crystal, symmetry, system, functional, remark, formation enthalpy [eV atom⁻¹], measured
CrTaNb2N4, R-3m, -, MACE-MPA-0 (machine-learned potential), -, -0.81, -
GaLuO3, R3, -, MACE-MPA-0 (machine-learned potential), -, -2.78, -
Zr5Mn5Si6, P31m, -, DFT (PBE), -, -0.49, -
SnTa2S4Se2, -, two-dimensional crystal, DFT (r2SCAN), doubtful: it includes the strain energy of another functional's geometry, -0.78, -
Bi2FeScO6, R3, -, DFT (r2SCAN), doubtful: it includes the strain energy of another functional's geometry, -2.03, -
Ca2CdCuS4, P4/mmm, -, DFT (PBE), -, -1.09, -
Ta3Ni3Ge2Si, P-6, -, DFT (PBEsol), -, -0.50, -
rhombohedral AgBiSe2, -, -, PET-MAD-S 1.6 (machine-learned potential), -, -0.32, "AgBiSe2 (P-3m1): formation enthalpy = -94.1 kJ/mol (298 K, EMF)"
TaW2MoSe8, Pmm2, -, optB88-vdW, doubtful: it includes the strain energy of another functional's geometry, -0.62, -
TlBiSSe, C2/m, -, MACE-MPA-0 (machine-learned potential), -, -0.45, -
Co2ZrSi2, I4/mmm, -, DFT (r2SCAN), doubtful: it includes the strain energy of another functional's geometry, -0.75, -
GeTe, P63mc, -, optB88-vdW, -, 0.03, "GeTe (R3m): formation enthalpy = -33.5 kJ/mol, or -0.174 eV/atom"
zincblende InSb, F-43m, -, revTPSS, -, -0.03, formation enthalpy = -30.5 kJ/mol (298.15 K)
sapphire (Al2O3), -, -, DFT-LDA, -, -3.39, formation enthalpy = -1675.7 kJ/mol (α)
W3Pd2Si4, C2/m, -, DFT (r2SCAN), -, 0.05, -
Ti3Ta3Al2C4, P3m1, -, DFT (PBE), -, -0.75, -
MgAu2P, Cmcm, -, revPBE, doubtful: it includes the strain energy of another functional's geometry, -0.20, -
CdZnTe2, R3m, -, DFT (PBEsol), -, -0.37, -
TiAlC2, P4/mmm, -, DFT (PBE), -, -0.09, -
KCr3F10, Fdd2, -, PBE+U, -, -3.05, -
Ag6AsPO8, P23, -, vdW-DF, -, -0.97, -
K2TaNbO6, Pm, -, DFT (r2SCAN), doubtful: it includes the strain energy of another functional's geometry, -2.82, -
Sr5Ge3H, I4/mcm, -, PBE+D3(BJ), -, -0.61, -
W2MoVS8, Pmm2, -, PBE+D3(BJ), -, -0.97, -